Calculated properties

With PBE, we obtain for VGeO4 [Cmmm] (remark: without LO-TO splitting) a top optical phonon of 762 cm⁻¹.